DFT results

(Ta$_{0.875}$V$_{0.125}$)$_{2}$O$_{5}$ in C2/c, random solid solution by HSE06 hybrid DFT -> computed VBM–CBM gap 3.54 eV
CaV1.5Sc0.5O4 in P21/c, random alloy by HSE06 hybrid DFT -> computed VBM–CBM gap 2.82 eV
Ni2Si0.375Ge0.625O4 in Fd-3m, random alloy by HSE06 hybrid DFT -> computed VBM–CBM gap 4.29 eV
Cu$_{0.125}$Ag$_{0.875}$AlTe$_{2}$ in I-42d, random solid solution by HSE06 hybrid DFT -> computed VBM–CBM gap 2.11 eV
(Y$_{0.104}$Sc$_{0.896}$)$_{2}$O$_{3}$ in Ia-3, random solid solution by HSE06 hybrid DFT -> computed VBM–CBM gap 5.72 eV
(La$_{0.35}$Bi$_{0.65}$)$_{2}$Sn$_{2}$O$_{7}$ in Fd-3m, random solid solution by HSE06 hybrid DFT (remark: The cell didn't keep the structure that is given, since the atoms of one kind of site moved 0.31 Å together, so its values are those of a distorted form) -> computed VBM–CBM gap 4.31 eV
Mg$_{2}$Si$_{0.486}$Sn$_{0.514}$ in Fm-3m, random solid solution by HSE06 hybrid DFT -> computed VBM–CBM gap 0.48 eV
HgSTe (Te fraction 0.619) in P3$_{2}$21, random solid solution by HSE06 hybrid DFT -> computed VBM–CBM gap 1.34 eV
potassium chromium oxide (KCr$_{4}$O$_{8}$) in I4/m by r2SCAN meta-GGA -> computed VBM–CBM gap 0.00 eV
ZnS$_{0.967}$O$_{0.033}$ in P6$_{3}$mc, random solid solution by HSE06 hybrid DFT -> computed VBM–CBM gap 3.20 eV
Gd$_{0.625}$Bi$_{0.375}$VO$_{4}$ in I4$_{1}$/amd, random solid solution by HSE06 hybrid DFT -> computed VBM–CBM gap 4.16 eV
gallium aluminum nitride (GaAl$_{7}$N$_{8}$) in Cm by r2SCAN meta-GGA -> computed VBM–CBM gap 4.47 eV